First-principles data

With r2SCAN meta-GGA, we obtain for Gd in contact with O-terminated diamond(111) an interface energy per unit area of -6.54 J/m^2. Calculations on Ni5Ga3 in contact with F-terminated diamond(110) with r2SCAN meta-GGA yield an interface energy per unit area of -3.10 J/m^2. Calculations on Zr3Si2 on Si(001), with segregated La with r2SCAN meta-GGA yield an interface energy per unit area of 0.56 J/m^2. Calculations on VIr in contact with SiGe(100) with r2SCAN meta-GGA yield an interface energy per unit area of 0.61 J/m^2. Calculations on TaS2 in contact with 3C-SiC(110) with r2SCAN meta-GGA yield an interface energy per unit area of 1.99 J/m^2. With r2SCAN meta-GGA, we obtain for MoIr3 in contact with diamond(100) an interface energy per unit area of 4.39 J/m^2. Calculations on Ag3Sb in contact with diamond(111) with r2SCAN meta-GGA yield an interface energy per unit area of 4.00 J/m^2. Calculations on RhBi on AlGaN2(000-1) with r2SCAN meta-GGA yield an interface energy per unit area of 2.29 J/m^2. Calculations on Pd in contact with GaP(100) with r2SCAN meta-GGA yield an interface energy per unit area of -1.49 J/m^2. With r2SCAN meta-GGA, we obtain for LaPt5 in contact with 3C-SiC(100) an interface energy per unit area of 0.77 J/m^2. With r2SCAN meta-GGA, we obtain for TiAl2 in contact with diamond(110) an interface energy per unit area of 3.08 J/m^2. With r2SCAN meta-GGA, we obtain for Gd3Si5 in contact with InAlP2(001) an interface energy per unit area of -0.21 J/m^2.